First-principles data

r²SCAN+rVV10 gives an orthorhombic (Pca2_1) ZrO2(001) ferroelectric capacitor with W(110) electrodes at zero bias (8 cation planes thick, bcc W strained to fit the film, abrupt single-domain model, polarization counted from cubic fluorite, with 1/2 O removed and 1/2 N added for each outermost cation at its top interface, polarized toward the top interface, at the interface that the polarization points toward) (remark: not checked against measurements) an areal density of contacts from the film's Zr to the electrode's W of 28.8 per nm², a shortest length of contacts from the film's Zr to the electrode's W of 2.77 Å and a mean length of contacts from the film's Zr to the electrode's W of 3.24 Å.